We ran PBE0 on F$_6$MgO$_2$V$_2$ (space group C2) and found that its calculated energy separation between the highest filled and lowest empty states is 3.926 eV and its highest spin magnetic moment among all atomic sites is 0.846 μ_B.
When Be$_{\mathrm{Al}}$ in Al$_2$CTa$_3$ (space group P4$_1$32) (1 in 8) is calculated with mBEEF, the calculated energy separation between the highest filled and lowest empty states is 0.000 eV.
When neutral V$_{\mathrm{Mg}}$ (5-fold site) in Mg$_3$MnN$_3$ (space group Cmcm) (28-atom cell) is calculated with HSE06, the calculated energy separation between the highest filled and lowest empty states is 0.934 eV, the total spin magnetic moment of the cell is 2 μ_B and the highest spin magnetic moment among all atomic sites is 2.000 μ_B.
We ran Hartree-Fock on As$_{\mathrm{O}}$ (site 5 of 6) in Hf$_3$O$_{12}$Sr$_4$Ti (space group P$\bar{1}$) (1 in 24) and found that its calculated energy separation between the highest filled and lowest empty states is 8.997 eV.
When Ag2GeSeTe2 (space group Cm) is calculated with mBEEF, the calculated energy separation between the highest filled and lowest empty states is 0.126 eV.
We ran HSE06 on N$_{\mathrm{O}}$ (site 6 of 12) in γ-CuMoO$_4$ (1 in 24) and found that its calculated energy separation between the highest filled and lowest empty states is 1.004 eV, its total spin magnetic moment of the cell is 5 μ_B and its highest spin magnetic moment among all atomic sites is 0.774 μ_B.
When Ta$_{\mathrm{Mo}}$ (site 1 of 2) in MoN$_3$Sr (space group P1) (1 in 6) is calculated with AM05, the calculated energy separation between the highest filled and lowest empty states is 0.226 eV.
When O$_{\mathrm{F}}$ (site 3 of 4) in F$_8$SrY$_2$ (space group C2) (1 in 24) is calculated with r²SCAN+D3(BJ), the calculated energy separation between the highest filled and lowest empty states is 2.482 eV.
We ran HSE06 on Ru$_{\mathrm{Al}}$ in zinc-blende AlN (6.25% Ru) and found that its calculated energy separation between the highest filled and lowest empty states is 0.000 eV.
We ran TASK on rhombohedral graphite (C) (space group R-3m) (remark: doubtful: the k-points may have missed a band edge, or a crossing of bands) and found that its calculated energy separation between the highest filled and lowest empty states is 0.019 eV.
When neutral V$_{\mathrm{Hf}}$ in HfZn$_2$Zr (space group P4/mmm) (32-atom cell) is calculated with TM, the calculated energy separation between the highest filled and lowest empty states is 0.000 eV.
When neutral V$_{\mathrm{B}}$ in BIn$_3$N$_4$ (space group P$\bar{4}$3m) (64-atom cell) is calculated with r2SCAN, the calculated energy separation between the highest filled and lowest empty states is 0.000 eV.